First-principles data

non-crystalline MgAl2O4, reaction Al-O + HF → Al-F + H-O of one molecule with one Al-O bond, for a representative 1.74 Å bond between the Al under attack (bound to 4 O) and the leaving-group O (bound to 2 Al and 1 Mg, at 94° and 122° to the bond) by PBE0-D3(BJ) on r2SCAN+rVV10 geometries (remark: a learned potential made the glass) => calculated gap of the cell at Γ (before the molecule comes) 5.84 eV